Simulation summary

1. periodic stack of TiO₂ and SnO₂ (110) layers sharing one rutile lattice, 1 and 1 cation planes in turn, stress-free, space group Pm, the ideal rutile cell's axes a ≤ b: DFT (PBEsol) (remark: not checked against measurements; undoped rutile TiO2 comes out much too soft) average polar shift of Ti in the a direction 0.135 angstrom, b component of the average Ti polar displacement 0.135 angstrom, polar displacement parallel to c averaged over titanium sites 0.050 angstrom
2. clean RuAl(110), O atom (in CO; bonded to C) of reacted Mo(CO)6 (split into C5MoO5 (on Al and Ru) and CO (on Al and Ru)), coverage 1.00 per nm²: r2SCAN ΔSCF on r2SCAN+rVV10 geometries (remark: not checked against measurements; other products may be lower) O 1s XPS chemical shift (work function of the adsorbate-free surface added) from O bound to C in gas-phase molybdenum hexacarbonyl -4.30 eV, initial-state part of the O 1s shift (relative to O bonded to C in gaseous hexacarbonylmolybdenum, after adding the adsorbate-free surface's work function) -1.33 eV, final-state (screening) part of the O 1s shift (relative to O bonded to C in gaseous hexacarbonylmolybdenum, after adding the adsorbate-free surface's work function) -2.97 eV
3. diamond cubic silicon (Fd3̄m), In_Si-Oᵢ complex, charge 0, spin 1/2, about Cs symmetry, nucleus: In with 4 Si at 2.51 to 2.65 Å, part of the defect, 2.65 Å from the atom with the most spin: HSE06 hybrid DFT (remark: the isotropic part lacks core polarization) indium-115 isotropic HFC constant -174 MHz, ¹¹⁵In dipolar hyperfine coupling T (A∥ = A_iso + 2T) 95.0 MHz
4. amorphous ternary oxide containing indium and zinc in a mole ratio of 1 to 2, In atom (bonded to 5 O and 1 H; to 5 O without the defect; 2.20 Å from the defect) at interstitial H (charge -1; as H on metal; nearest metals Zn at 1.5 Å, In at 2.2 Å, Zn at 2.5 Å, In at 2.6 Å and Zn at 2.8 Å): r2SCAN meta-GGA (remark: such values missed their lab check, which had only other elements; a learned potential made the glass; usually not the lowest form at this charge; includes a lasting rearrangement of the glass) ¹¹⁵In quadrupolar coupling constant C_Q 139 MHz, electric field gradient asymmetry parameter 0.59
5. ZnInGaO₄ (indium gallium zinc oxide) (R3m), Nᵢ, in the growth that favours it most, with chemical potentials relative to the elements of -1.03 eV for N: r2SCAN with HSE06 band edges (remark: a lower state may be missing; an unsure finite-size correction; not checked against measurements) formation energy in the +3 charge state with the Fermi level at the valence band maximum 1.15 eV
6. methylated amorphous SiO2 (a model of SiOCH), with 2.8 Si-CH3 and 1.4 OH per nm², reaction OH* + MeSH → SMe* + H2O (MeSH = methanethiol), 1.45 nm² cell, gas at 10 Pa: transition-state theory on r2SCAN+rVV10 (remark: this method missed its lab check on sticking probabilities; one patch of a glass that a learned potential made; the slab may have a lower form; with estimated vibrations) base-10 logarithm of the per-site net rate in s⁻¹ at 150 °C, assuming no competing reactions -12.9, base-10 logarithm of the per-site net rate in s⁻¹ at 250 °C, assuming no competing reactions -10.5, base-10 logarithm of the per-site net rate in s⁻¹ at 350 °C, assuming no competing reactions -8.8, base-10 logarithm of the per-site net rate in s⁻¹ at 450 °C, assuming no competing reactions -7.6
7. NH₂ adsorbed on Rh(211), 1.07 nm² cell: optB88-vdW//rev-vdW-DF2 (remark: the surface itself rearranges; at best metastable in rev-vdW-DF2) integral formation energy per adsorbate at 17.8 nm⁻², NH₃(g)/H₂(g) references 0.45 eV
8. clean Ru(0001), tricarbonyl(trimethylenemethane)ruthenium adsorbed on a full inhibitor layer of benzenethiol (bound by PhSH → C6H5* + S* + ½ H2; 1.9 per nm²), less one molecule per cell,, 1.57 nm² cell: transition-state theory on rev-vdW-DF2//r2SCAN+rVV10 (remark: not checked against measurements; with estimated vibrations) Arrhenius activation energy for molecular desorption (250 °C) 3.36 eV, log10 of the rate constant for non-dissociative desorption in s⁻¹ at 150 °C -21.8, log10 of the rate constant for non-dissociative desorption in s⁻¹ at 250 °C -14.2, log10 of the rate constant for non-dissociative desorption in s⁻¹ at 350 °C -9.0
9. CsCl-type NiAl(110)/6.9 S atoms per nm²/CsCl-type NiAl(110) junction, listed from the bottom up, close-packed rows parallel: r2SCAN meta-GGA (remark: an idealized interface) Bader charge per area on the S (positive = electron loss) -8.6 e/nm²
10. adlayer of Me-amd on Ni/Si-terminated NiSi(010) (axes b < a < c), 1.16 nm² cell, Me-amd: N,N'-dimethylacetamidinate: rev-vdW-DF2 surface work function at 3.5 adsorbates/nm² 1.74 eV, average net Bader charge on each adsorbate at 3.5 nm^-2 -0.98 e
11. gaseous SiH(NSi2H6), name: (disilylamido)hydridosilicon: PBE0-D3(BJ)//ωB97X-D3(BJ) (remark: not checked against measurements) vertical ionisation energy (VIE) 8.58 eV, ionization energy (adiabatic) 7.99 eV, EA (vertical) 0.62 eV, adiabatic electron affinity EA_ad 0.94 eV, VDE (anion) 1.20 eV
12. adsorbed TiBr₄ on the silicon-terminated (111) surface of C54-phase TiSi₂ already bearing 10.3 chlorine adatoms per square nanometer, 1.36 nm² cell: RPBE//rev-vdW-DF2 (remark: the same calculation in rev-vdW-DF2 missed its lab check on clean surfaces; the surface itself rearranges; the layer rearranges into a lower form than its reference; it may split as it lands; the layer has a lower arrangement that the search missed; may include a further rebuilding of the surface) chemisorption or physisorption energy (negative if bound) 0.22 eV